Calculated properties

Within HISS, the (100) surface of Sr2CoPtO6 [I4/m] (5.2 Å film) is found to have a magnetic moment of 0.3 μB per atom.
Within DFT-PBEsol, Al1 As2 In3 P2 [Cmm2] is found to have an electron effective mass of 0.06 electron masses.
Within TM, As1 In4 P2 Sb1 [Amm2] is found to have a calculated gap between filled and empty levels of 0.032 eV.
The (010) surface of WMo2Si6 [Fmmm] (7.8 Å film) was studied in hybrid DFT (HSE06) (remark: doubtful: it includes the strain energy of another functional's geometry), where its surface energy equals 2.7 J/m².
The (110) surface of Ge3 Si3 V1 W2 [I4mm] (4.6 Å thick layer) was studied in hybrid DFT (HSE06), where its density of states within about 0.2 eV of the Fermi level equals 0.374 states/eV per atom.
Ca4 Ge1 Sn1 Te6 [C2/m] was studied in DFT (LDA) (remark: doubtful: the cell and its end members may not have kept one structure), where its energy of mixing from Ca2SnTe3 and Ca2GeTe3 in the Immm structure equals 0.444 meV/atom.
Within DFT-PBEsol, Fe1 Mn3 Si4 Y2 [P-4m2] is found to have a density of states within about 0.4 eV of the Fermi level of 0.625 states/eV per atom, a spin polarisation near the Fermi level of -17.87 % and a largest spin moment on one atom of 1.944 μB.
Within DFT (r2SCAN), Mo1 N1 Ta1 [R3m] is found to have a formation energy of -0.6 eV per atom.
Within DFT (LDA), Na2AgAsS4 [I-4] (remark: doubtful: it includes the strain energy of another functional's geometry) is found to have a formation energy of -0.6 eV per atom.
Within PET-OMat-S+D3(BJ) (machine-learned potential), Cl replacing Te (Cl_Te) in I2 Sr2 Te1 [P-3m1] (1 out of 7) is found to have a substitution energy of -0.6 eV.
Within hybrid DFT (HSE06), a neutral Se vacancy (V_Se) in Pb7 S4 Se4 Sn1 [P2/m] (32-atom supercell, referenced to the pure elements) (remark: doubtful: it includes the strain energy of another functional's geometry) is found to have a formation energy of 2.3 eV.
Within DFT (r2SCAN), the (111) surface of Ti6In2O [Fm-3m] (9.5 Å film) is found to have a surface energy of 2.0 J/m².
Within DFT (r2SCAN), the (010) surface of Fe6 Ni5 Pd1 [Cmmm] (15.9 Å thick layer) is found to have a calculated band gap of 0.0 eV.
Within DFT-PBEsol, the (100) surface of Ce1 Ge2 Rh2 [I4/mmm] (4.1 Å thick layer) is found to have a work function of 4.0 eV.
Within WC, the (110) surface of Ni1 Pd1 Sn1 Ti1 [F-43m] (4.4 Å thick layer) is found to have a density of states within about 0.2 eV of the Fermi level of 0.965 states/eV per atom.
Bi1 Mg2 P3 Sr4 [Cm] was studied in GW (G0W0@HSE06), where its calculated band gap equals 1.4 eV.